| Compound | Space group | System | Theory | Result |
|---|---|---|---|---|
| RbFeTe2 | I-4m2 | - | HSE | magnetic moment 0.00 Bohr magnetons per atom |
| CsSrCl3 | Im-3 | - | r²SCAN | crystallographic density D_x 3.02 g/cm^3; decomposition energy ΔE_d (compound minus competing phases) 6 meV atom⁻¹; cohesive energy per atom 3.90 eV atom⁻¹ |
| K2NiI6 | P4/mnc | - | r2SCAN+rVV10 | cell volume per atom 35.3 Å3/atom |
| ZnBeMgAs2 | No. 156 | - | HSE | theoretical energy band gap 0.96 eV |
| BeCoFeP | No. 129 | - | GGA-PBE | magnetic moment 0.06 Bohr magnetons per atom |
| BeMnCl4 | Cmcm | double counting: following, kelvin: 600 | PBEsol+DMFT at 600 K, paramagnetic | DMFT band gap in the paramagnetic phase 5.2 eV; DMFT long-time local moment along one axis in the paramagnetic state, maximum over sites 4.9 μ_B; largest single-axis instantaneous local moment from dynamical mean-field theory 4.89 μ_B |
| AuLiNa2O2 | No. 69 | - | r²SCAN | cell volume per atom 15.9 Å3/atom |
| thorium nitride bromide (ThNBr) | No. 194 | nonmagnetic calculation | r2SCAN+rVV10 | theoretical energy band gap 0.99 eV |
| LaCrTeO6 | P-31c | - | r2SCAN+U | crystallographic density D_x 5.70 g/cm^3; decomposition energy ΔE_d (compound minus competing phases) -32 meV atom⁻¹ |
| Ga2Co15Y2 | No. 166 | - | r²SCAN | enthalpy of formation -0.09 eV atom⁻¹ |
| VNaK2O4 | No. 12 | - | HSE | theoretical minimum direct band gap 5.64 eV |
| TaTlK2S4 | No. 121 | - | r²SCAN | crystallographic density D_x 4.22 g/cm^3; decomposition energy ΔE_d (compound minus competing phases) 18 meV atom⁻¹; cohesive energy per atom 4.19 eV atom⁻¹ |